DFT results

Crystal	Space group	Case	Method	Remark	Result
triclinic Cs$_6$NaPb$_5$Br$_{18}$	P$\bar{1}$, no. 2	(111)-oriented surface	r2SCAN+rVV10	-	E$_{surf}$ 0.26 J/m2
rhombohedral Pb$_3$CdRu$_4$O$_{14}$	R$\bar{3}$m, no. 166	-	r2SCAN+U	the magnetic order is undecided	largest local moment 1.15 μ_B; saturation magnetization 0.26 T; unsigned degree of spin polarisation at E$_F$ 33 %; energy of the lowest non-ferromagnetic order relative to the ferromagnetic state 0.0 meV per magnetic atom
tetragonal ZrTi$_4$N$_4$	I4/m, no. 87	-	a learned potential, on a structure that the potential relaxed and DFT didn't	-	mean atomic volume of the structure optimised with a machine-learned potential and not with DFT 10.94 Å³/atom; MLIP formation energy (MLIP-relaxed structure, no DFT relaxation) -1.650 eV/atom; machine-learned force field energy above the hull of competing phases (MLFF-optimised geometry, not optimised by DFT) 49 meV per atom
ScGe	Cmcm	-	DFT (PBEsol)	-	volume per atom 18.6 Å³/atom
triclinic Sr$_5$GdYAl(BO$_3$)$_6$	P1, no. 1	-	HSE06 hybrid DFT	-	calculated band gap 2.04 eV
orthorhombic K$_2$TeSe$_2$	Cmc2$_1$, no. 36	-	HSE06 hybrid DFT	-	calculated band gap 1.27 eV
FeCo2NiPt2	Cmmm	-	r2SCAN meta-GGA	-	shear modulus of elasticity 93 GPa; modulus of elasticity in tension 243 GPa
cubic Mg$_{12}$Zn$_3$TcTe$_{16}$	I$\bar{4}$3m, no. 217	-	r2SCAN+rVV10	-	calculated band gap 1.68 eV
monoclinic K$_8$Zn$_{11}$GeS$_{16}$	C2, no. 5	-	HSE06 hybrid DFT	-	calculated band gap 2.93 eV
orthorhombic Ni$_3$GaSi$_5$	Imm2, no. 44	(101)-oriented surface, sites: 2	RPA, on RPBE's structures	-	RPA adsorption energy of H -0.01 eV; CO adsorption energy (RPA) 0.32 eV; RPA relative adsorption energy E$_{ad}$(H) − E$_{ad}$(CO) -0.33 eV
trigonal Cd$_3$TeSe$_2$	P3m1, no. 156	(11$\bar{2}$2)-oriented surface	r2SCAN+rVV10	-	E$_{surf}$ 0.54 J/m2
triclinic MnPdAu	P1, no. 1	(001)-oriented surface	r2SCAN meta-GGA	-	E$_{surf}$ 1.11 J/m2